Calculated properties

- Li2CuSb (F-43m): strained cells' levels (r2SCAN, without spin-orbit coupling) CBM deformation potential E_def 4.0 eV